- Rb2NaLaF6 (I4/m), (100)-oriented surface, d_slab = 6.3 Å: HSE06 hybrid DFT CBM depth below vacuum 1.26 eV